First-principles data

free-standing (112) slab of tetragonal (P42/nmc) HfO2 with 10 cation layers, orientation given in the axes of a 3.6 × 3.6 × 5.2 Å cell, both faces clean by one-shot HSE06 on r²SCAN+rVV10 orbitals and geometries (remark: not checked against measurements; it may have no barrier to the lower form; only metastable; the k-mesh can miss a band edge) → electron affinity (from the bulk band edge, mean of both faces) 1.69 eV